Computed values

ZrOs₂Zn (Fm-3m, cubic); r2SCAN meta-GGA; bulk modulus 216 GPa
NaCaVO₄ (Cmcm, orthorhombic); r2SCAN+rVV10; bulk modulus 83 GPa
VNi3Al2 (P-3m1); GGA-PBE; bulk modulus 173 GPa
BaB2O4 (C2/c); r2SCAN meta-GGA; bulk modulus 65 GPa; vs experiment: BaB2O4 (β, R3): bulk modulus 60.6 GPa
Hg₄CdO₅ (C2, monoclinic); r2SCAN+rVV10; bulk modulus 58 GPa
U₂Ru₂Sn (P4/mbm, tetragonal); r2SCAN meta-GGA; bulk modulus 134 GPa
Hf₂Zr₂Zn₃ (I4/mmm, tetragonal); r2SCAN meta-GGA; bulk modulus 116 GPa
Heusler ScAu₂In; GGA-PBE; bulk modulus 103 GPa
GdMn2 (Cmcm); r2SCAN meta-GGA; bulk modulus 50 GPa
Pd6BeIn2 (P-62m); r2SCAN meta-GGA; bulk modulus 146 GPa
Sm₃Ni₅Zn (P-3m1, trigonal); GGA-PBE; bulk modulus 101 GPa
AgZr₃Te₆ (R-3, rhombohedral); r2SCAN+rVV10; bulk modulus 42 GPa
LaRhC₂ (Amm2, orthorhombic); r2SCAN meta-GGA; bulk modulus 144 GPa
RhBe₄Ga (F-43m, cubic); GGA-PBE; bulk modulus 161 GPa
Hg2O (C2/c); r2SCAN+rVV10; bulk modulus 44 GPa
IrBe (Pm-3m, cubic); GGA-PBE; bulk modulus 255 GPa